{"compound": "OH-terminated α-cristobalite SiO2(101) bearing 4.9 single Si–OH groups per square nanometer", "system": "C atom (in C8H19MoN2; bonded to 3 H and C; one of 6 alike) of the adsorbed product of the step O-Mo(NtBu)2(NMe2)* → O-MoH(NtBu)2* + MeN=CH2 (earlier: Mo(NtBu)2(NMe2)2 binds at O-H and loses NMe2 as HNMe2), at a coverage of 0.61/nm²", "method": "r²SCAN+rVV10", "remark": "the product may have lower forms", "C–H bond length [Å]": 1.09, "C–C bond length [Å]": 1.53, "height above the topmost non-hydrogen atom of the adsorbate-free surface [Å]": 2.7}